First-principles data

* NbTiTe$_4$ (space group C2/m): r2SCAN+D4 computed band gap 0.00 eV
* LiZn$_7$V$_7$O$_{28}$S (space group P1): GGA-PBEsol computed band gap 2.05 eV
* ordered Ga$_{0.5}$Al$_{0.5}$Sb (space group R3m): DD-r2SCANH with spin-orbit coupling computed band gap 0.83 eV
* CuFeS$_2$ (copper iron sulfide) (space group Pmc2$_1$): r²SCAN computed band gap 0.48 eV [measured: CuFeS2 (chalcopyrite, I-42d): band gap = 0.53 eV (298 K)]